When tavorite-type Fe(SO4)F [C2/c, #15] is calculated with a test of r²SCAN+U's magnetic order (no splitting calculated), the mean altermagnetic spin-splitting energy calculated with the HSE06 hybrid functional is 0.000 eV.

When V3GeC [Cmcm, #63] is calculated with r2SCAN, the compression modulus is 212 GPa.